Crystal; Symmetry; Theory; Remark; Energy of mixing from SnBiSbTe4 and GeBiSbTe4 in the C2/m structure [meV/atom]
SnGeBi2Sb2Te8; C2/m; MACE-MPA-0 (machine-learned potential); doubtful: it includes the strain energy of another functional's geometry; -0.521